Calculations on the point defect Zn(Cu) (site 1 of 3) in AgCu3Al6 [P3m1] (1 of 12 replaced) with vdW-DF-C09 yield a density of states within about 0.4 eV of the Fermi level of 0.296 states/eV per atom.
With HSE06, we obtain for a (100) film of TiAu (≈14-Å-thick layer) a magnetic moment of 0.70 μB/atom.
Calculations on the point defect V(Zr)⁰ (14-fold site) in ScZr2Fe [P4mm] (supercell size: 32 atoms) with r2SCAN yield a mean outward shift of the defect site's first shell of neighbours of 0.026 Å and a largest shift of a host atom of 0.071 Å.
Calculations on the (001) surface of NiAuSn3 [P21/c] (8.4 Å film) with N12 yield a work function of 3.93 eV.
Calculations on the point defect Zn(Te)⁰ in ZnSb2Te [R3m] (supercell size: 28 atoms, reference: pure elements) with rVV10 yield a formation energy of 2.22 eV.
With r2SCAN, we obtain for Ga4NPAs2 [P-4m2] a lattice constant a of 3.777 Å and a lattice constant c of 10.55 Å.
Calculations on the point defect Co(Fe) (next to 4 Fe and 8 Ni) in Fe5Ni4 [I4/mmm] (1 of 15 replaced) with r2SCAN yield a density of states within about 0.4 eV of the Fermi level of 0.661 states/eV per atom, a spin polarisation near the Fermi level of -59.89 %, a net spin moment of the cell of 50.76 μB and a largest spin moment on one atom of 3.061 μB.
Calculations on the MgSO4(100) surface [I-4] (13.1 Å thin film) with PBEsol yield an ionization potential of 8.21 eV.
Calculations on a sheet of Ge2STe [Pmc21] (4 monolayers) with rSCAN (remark: doubtful) yield an electron effective mass of 0.55 m_e.
With SevenNet-l3i5 (machine-learned potential), we obtain for the Ta4Ga2N(100) surface [Pbam] (10.8 Å thin film) a surface energy of 2.27 J/m2.
Calculations on Pb substituting for Te (site 4 of 5) in In7Te10 [R32] (1 in 20) with GW (G0W0 from r²SCAN) yield a calculated widest gap near the Fermi level of 1.593 eV and a calculated gap between filled and empty levels of 1.593 eV.
With HSE06, we obtain for the point defect Pd(Rh) in Rh6B2Sn3Bi2 [P-62m] (1 of 12 replaced) a density of states within about 0.4 eV of the Fermi level of 0.364 states/eV per atom.
With HSE06, we obtain for a neutral Al vacancy (site 2 of 2) in Al2SnWO8 [Cm] (36-atom cell, from the pure elements) (remark: doubtful: it includes the strain energy of another functional's geometry) a formation energy of 13.97 eV.
Calculations on the (010) surface of TlHfS2F [P21/m] (5.5 Å film) with PBEsol yield a calculated band gap of 0.96 eV.
With r2SCAN, we obtain for CaMgHg2Zn3S7 [Cm] a formation energy of -0.99 eV/atom.
With HSE06, we obtain for Mg2Y3Au3Zn [Amm2] a density of states within about 0.2 eV of the Fermi level of 0.585 states/eV per atom.
Calculations on La3YSb3Bi [Immm] with MACE-MPA-0 (machine-learned potential) yield a transverse speed of sound in a polycrystal of 2.138 km/s and an elastic Debye temperature of 217.1 K.
Calculations on Y2Zn4GaAl3 [P-4m2] with PBEsol yield a density of states within about 0.4 eV of the Fermi level of 0.241 states/eV per atom.
With SevenNet-0 (machine-learned potential), we obtain for the point defect Pt(Co)⁰ in NbCo4Pt [F-43m] (supercell size: 24 atoms, reference: pure elements) a formation energy of -0.43 eV.
With BLYP, we obtain for the point defect Al(Mg)⁰ (16-fold site) in Mg5Al9 [R-3m] (in the magnesium-rich limit, using a cell of 56 atoms) (remark: doubtful: it includes the strain energy of another functional's geometry) a formation energy of 0.42 eV.
With HSE06, we obtain for the VIr2Al8(001) surface [Immm] (11.1 Å thin film) (remark: doubtful: it includes the strain energy of another functional's geometry) a surface energy of 2.21 J/m2.
Calculations on the (100) surface of Rb2ZnAsH [P21/m] (13.4 Å film) with r²SCAN+SOC yield an electron affinity of 0.59 eV.
With GFN1-xTB (tight binding), we obtain for B4As3P [P-43m] a volume of 12.8 Å³/atom.
Calculations on the Hg3Zn2Te5(100) surface [I-4m2] (8.9 Å thin film) with HSE06 yield a calculated smallest direct gap of 1.565 eV.
Calculations on YZnPS [R-3m] with HSE06+D3 yield a lattice constant a of 4.015 Å, a lattice constant c of 37.67 Å, a density of 4.117 g/cm³, a mean distance to the nearest neighbour of 2.516 Å and a mean spacing of the layers of 12.56 Å.
Calculations on Fe3Ni8 [C2/m] with SevenNet-0 (machine-learned potential) (remark: without LO-TO splitting) yield a highest zone-center phonon of 280 cm-1.
Calculations on a neutral Ni vacancy in LaNiSiN [P4/nmm] (32-atom cell) with r²SCAN+rVV10 yield a density of states within about 0.4 eV of the Fermi level of 0.405 states/eV per atom.
Calculations on the point defect Pd(Ni) in BaNiO3 [P63mc] (1 of 6 replaced) with PBEsol yield a lattice constant a of 5.596 Å, a lattice constant c of 4.886 Å, a mean distance from the doped site to its 6 nearest neighbours of 1.995 Å and a change in volume per atom of 2.298 %.
Calculations on the ScInCrF6(100) surface [C2] (11.6 Å thin film) with r2SCAN yield a magnetic moment of 0.44 μB/atom.
Calculations on the (101) facet of Z phase (NbCrN) (11.1 Å thin film) with PBEsol+DMFT yield a largest lasting moment of a d shell in the paramagnet of 1.242 μB, a largest instantaneous moment of a d shell of 2.472 μB and a mass enhancement of the quasiparticles of 1.569.
With r²SCAN+D3(BJ), we obtain for a neutral Se vacancy (site 2 of 5) in In7GaSe5S3 [P3m1] (48-atom cell) a mean outward shift of the defect site's first shell of neighbours of -0.378 Å and a largest shift of a host atom of 0.380 Å.
Calculations on the point defect Ni(Ti)⁰ in TiNi3Si4 [Pm] (supercell size: 32 atoms) with PBEsol yield a density of states within about 0.4 eV of the Fermi level of 0.509 states/eV per atom.